Calculated properties

Compound  System  Theory  Remark  Result
bare TiN(100) surface  reaction SiMe3(OMe) → C4H11OSi* + H* (by C-H scission, on the surface's metal atoms; SiMe3(OMe) = methoxytrimethylsilane), 1.16 nm² cell, gas at 10 Pa  transition-state theory on rev-vdW-DF2//r2SCAN+rVV10  this method missed its lab check on sticking probabilities; assumes that the H is carried off; with estimated vibrations  log10 of the net rate per site in s⁻¹, ignoring competing reactions (150 °C) -9.5; log10 of the net rate per site in s⁻¹, ignoring competing reactions (250 °C) -8.1; log10 of the net rate per site in s⁻¹, ignoring competing reactions (350 °C) -7.0; log10 of the net rate per site in s⁻¹, ignoring competing reactions (450 °C) -6.3
Ta(NMe2)5 adsorbed on amorphous SiO2 with 4.1 Si-CH3 per nm²  coverage 0.69 per nm², intact  ωB97M-V//r2SCAN+rVV10  not checked against measurements; one small patch, and a learned potential made the glass  adsorption energy (negative if bound) -0.82 eV
the gas-phase protolysis Ir(MeCp)(cod) + HCOOH → Ir(HCOO)(cod) + MeCpH  MeCpH: 1-methylcyclopentadiene, cod: 1,5-cyclooctadiene  PW6B95-D3(BJ)//ωB97X-D3(BJ)  the same calculation in ωB97M-V missed its lab check on activation energies; part of the path wasn't followed, so the barrier may be higher  activation enthalpy at 298 K (from separated reactants, singlet path) 111.9 kJ/mol
CH3N(CH3)CH2CHNCH3 adspecies on the Si termination of CoSi2(111)  -  rev-vdW-DF2  this method missed its lab check on binding energies  harmonic free energy of adsorption at 10 Pa (200 °C) -0.47 eV; harmonic free energy of adsorption at 10 Pa (300 °C) -0.15 eV; harmonic free energy of adsorption at 10 Pa (400 °C) 0.16 eV
AlN (aluminium nitride)  H(i), charge -1  r2SCAN meta-GGA  such values missed their lab check  initial-state N 1s binding-energy shift from the perfect crystal (mean over 3 atoms 2.3 Å from the defect's centre, the lower in value of 2 sorts there) -0.91 eV; initial-state N 1s binding-energy shift from the perfect crystal (mean over 3 atoms 2.3 Å from the defect's centre, the higher in value of 2 sorts there) -0.64 eV
free-standing wurtzite (P6_3mc) ZnO(10-10) slab with 6 cation layers  2×1 cell, with 2 × (O replaced by NH) on each face per 34 Å² cell  r2SCAN on r2SCAN+rVV10 geometries  not checked against measurements; unsure, as the film's gap is nearly or fully closed in r2SCAN+rVV10; sensitive to the arrangement of H  magnitude of the difference between its faces' vacuum levels 0.00 eV
m-phase Hf0.25Zr0.75O2 (P21/c), uncompensated V_O site fraction 4.69%  stress-free, one quasi-random Zr24Hf8O61 cell  r2SCAN meta-GGA  not checked against measurements  energy relative to the polar Pca21 phase -43.2 meV per formula unit
removal of one neutral oxygen atom from PO2I⁺ in vacuum to leave POI⁺  -  ωB97M-V//ωB97X-D3(BJ)  not checked against measurements  dissociation energy at 0 K 3.86 eV
amorphous In-Ga-Zn-O (In:Ga:Zn = 3:2:1)  In atom (neighbours O at 2.03, 2.05, 2.17, 2.21, 2.32 and 2.47 Å; nearest metal In at 3.07 Å; 4.85 Å from the defect) at an O vacancy holding two H (charge +1; as H2; the missing O was bonded to 2 In, 1 Ga and 1 Zn; nearest metals Ga at 2.0 Å, Zn at 2.6 Å, In at 2.8 Å, In at 3.1 Å and In at 3.6 Å)  LAK on r2SCAN geometries  not checked against measurements; a learned potential made the glass; it may ionize in a larger cell; the isotropic part lacks core polarization; this form is never the stable one in HSE06  isotropic ¹¹⁵In hyperfine coupling 170 MHz; principal ¹¹⁵In hyperfine value (smallest in size) 167 MHz; principal ¹¹⁵In hyperfine value (middle in size) 168 MHz; principal ¹¹⁵In hyperfine value (largest in size) 175 MHz
β-Si3N4(0001) surface terminated with 6.0 NH2 and 6.0 NH per nm²  band of the Si-N stretch of NH2 bonded to Si (mixed with the motion of the slab's own bonds; one mode per cell) at the reacting site after the step N-H* + SiMe3(NMe2) → N-SiMe2(NMe2)* + CH4, 1.5 nm² cell  rev-vdW-DF2  the product may have lower forms  mean length of the stretching bonds 1.729 Å
thermal ALD of Ru on Ru(0001) from Ru(CH2CHCH2)2(cod), then HCOOH  doses: 10 Pa for 2 s then 100 Pa for 10 s, with 5 s purges, cod: 1,5-cyclooctadiene  a mean-field microkinetic model on RPBE//rev-vdW-DF2 (worse than guessing on published processes)  this model missed its lab check; the model has no sink for the precursor's carbon, so any that stays limits growth; no growth of Ru; that may be false, as this functional puts deposition too far uphill  net Ru growth per cycle (100 °C) 0.00 atoms/nm²; net Ru growth per cycle (200 °C) 0.00 atoms/nm²; net Ru growth per cycle (300 °C) 0.00 atoms/nm²; net Ru growth per cycle (400 °C) 0.00 atoms/nm²
gaseous Zn(SiMe3)2  name: bis(trimethylsilyl)zinc  ωB97M-V//ωB97X-D3(BJ)  -  Si 3p share of the orbital emptied by vertical ionization 59 %; Si 3s share of the orbital emptied by vertical ionization 11 %; H 1s share of the orbital emptied by vertical ionization 10 %; C 2p share of the orbital emptied by vertical ionization 10 %; share of the orbital emptied by vertical ionization that lies outside the free atoms' occupied shells 9 %; root-mean-square radius of the orbital emptied by vertical ionization 2.6 Å
amorphous In-Ga-Zn oxide (In:Ga:Zn = 1:3:2)  O atom (bonded to 1 In and 2 Ga; 3.36 Å from the defect) at an O vacancy holding two H (charge +2; as one H on metal and a hydroxyl; the missing O was bonded to 2 In, 1 Ga and 1 Zn; nearest metals Ga at 1.7 Å, In at 2.2 Å, Zn at 2.6 Å, In at 2.7 Å and Ga at 3.7 Å)  r2SCAN meta-GGA  not checked against measurements; a learned potential made the glass; without the cell's charged background, about 0.2 eV higher per unit of positive charge; with the core hole its sign may differ  initial-state O 1s binding-energy shift (relative to its element's mean in the defect-free film) 0.02 eV; initial-state O 1s binding-energy shift (relative to the same atom without the defect) 0.25 eV
amorphous HfO2 with 6.7 OH per nm²  reaction Si(nPr)(OMe)3 → Si(nPr)(OMe)2* + OMe* (with further changes of bonds; Si(nPr)(OMe)3 = trimethoxy(propyl)silane), 1.19 nm² cell  optB88-vdW//r2SCAN+rVV10  not checked against measurements; one patch of a glass that a learned potential made; other bonds change too  reaction energy (from the separated reactants to the adsorbed products) -1.96 eV
monoclinic Hf0.5Zr0.5O2 of space group P21/c doped with Al (6.25% of cation sites) and Ga (6.25% of cation sites), compensated by vacancies on 3.12% of O sites  stress-free, one quasi-random Hf14Zr14Al2Ga2O62 cell  HSE06 on r2SCAN+rVV10 geometries  not checked against measurements; the polar phase is strongly distorted  highest filled level relative to the polar Pca21 phase's (aligned at the anions) 0.04 eV; lowest empty level relative to the polar Pca21 phase's (aligned at the anions) -0.11 eV
the reaction SiClI3* → SiClI2* + I* on Si-terminated NbSi2(10-12)  -  RPBE//rev-vdW-DF2  not checked against measurements  reaction energy (each species adsorbed separately) -1.35 eV